Calculated properties

| Compound | Space group | Theory | Formation energy per atom [eV/atom] |
|---|---|---|---|
| tetragonal Ge4La4PbSn | P4/m, #83 | r2SCAN | -0.87 |